Simulation summary

According to PBE, the (100) surface of orthorhombic HfMoSi in Pnma (10.4 Å film) has a work function of 3.32 eV.